Relaxed structures from a DFT study of gaseous MgH(NEt2); name: (diethylamido)hydridomagnesium

They can include metastable forms and fragments. An ion may have rearranged or come apart. Learned potentials proposed many of the starting structures.

The neutral form of MgH(NEt2) (4 C, 11 H, 1 Mg and 1 N atoms, singlet), relaxed in ωB97X-D3(BJ):
17
pbc="F F F"
Mg -0.678 -1.713 0.354
H -1.293 -3.265 0.674
C -1.423 0.836 1.793
C -0.394 1.203 0.728
N 0.011 0.028 -0.005
C 0.987 0.291 -1.036
C 1.357 -0.999 -1.759
H -1.002 0.109 2.513
H -2.325 0.391 1.331
H -1.757 1.708 2.374
H 0.473 1.694 1.221
H -0.832 1.972 0.055
H 1.91 0.746 -0.615
H 0.604 1.024 -1.78
H 0.468 -1.452 -2.236
H 1.792 -1.734 -1.055
H 2.101 -0.838 -2.554

The cation of MgH(NEt2) (4 C, 11 H, 1 Mg and 1 N atoms, charge +1, doublet), relaxed in ωB97X-D3(BJ):
17
pbc="F F F"
Mg -1.257 -1.498 0.012
H -2.323 -2.775 0.019
C -1.345 0.986 1.769
C -0.121 1.198 0.89
N 0.068 0.079 -0.001
C 1.2 0.095 -0.894
C 1.214 -1.147 -1.773
H -1.234 0.091 2.407
H -2.266 0.899 1.163
H -1.501 1.836 2.448
H 0.801 1.33 1.489
H -0.207 2.117 0.278
H 2.121 0.177 -0.283
H 1.162 1.026 -1.493
H 0.313 -1.201 -2.41
H 1.296 -2.068 -1.167
H 2.078 -1.145 -2.452

The anion of MgH(NEt2) (4 C, 11 H, 1 Mg and 1 N atoms, charge -1, doublet), relaxed in ωB97X-D3(BJ):
17
pbc="F F F"
Mg 0.451 -1.149 2.435
H -0.598 -2.55 2.797
C -2.065 0.238 -0.258
C -0.837 -0.688 -0.199
N 0.212 -0.245 0.693
C 0.988 0.86 0.181
C 1.99 0.484 -0.926
H -2.517 0.326 0.744
H -1.792 1.254 -0.592
H -2.832 -0.149 -0.955
H -0.473 -0.84 -1.242
H -1.184 -1.683 0.137
H 0.349 1.688 -0.206
H 1.561 1.303 1.016
H 1.483 0.043 -1.8
H 2.555 1.368 -1.278
H 2.708 -0.26 -0.545
